DFT results

Crystal & Symmetry & Case & Method & Remark & Computed band gap [eV] & experimental value \\
\hline
Ag2ZnSnS4 & I-42m & +1.5% biaxial strain in the (001) plane & optB86b-vdW & doubtful: the gap is so narrow that the bands may be crossed or inverted & 0.12 & - \\
orthorhombic CaTl2Te4 & Cccm & - & AM05 & - & 0.00 & - \\
beta-GaS & - & uniaxial ε_[0001] = -2.25%, ε⊥ = 0 & r2SCAN50 & - & 4.43 & unstrained GaS (P63/mmc): band gap 2.5 eV \\
Sc2HfN & Immm & - & AM05 & - & 0.00 & - \\